Q: What does HSE06 give for rhombohedral Zr3VF15 (R-3c)?
A: The calculated band gap is 3.74 eV.

Task: estimate the HSE06 result for rhombohedral K3Sc3ZrS8 (R-3m).
Answer: calculated band gap 2.45 eV

Q: What does r2SCAN give for triclinic Ba3Sr4Ca5 (P-1)?
A: The calculated band gap is 0.00 eV.

Task: estimate the HSE06 result for rhombohedral IrTe2Cl (R3m).
Answer: calculated band gap 1.06 eV

Task: estimate the HSE06 result for monoclinic potassium tetrafluoroaluminate (KAlF4) (P2_1/m).
Answer: calculated band gap 9.42 eV

Q: What does HSE06 give for tetragonal Ac2NiO4 (I4/mmm)?
A: The calculated band gap is 3.01 eV.

Task: estimate the HSE06 result for rhombohedral ZnSnAsP (R3m).
Answer: calculated band gap 0.59 eV

Q: What does HSE06 give for CaAl2(CO3)2(OH)4·4H2O (P-1)?
A: The calculated band gap is 7.26 eV.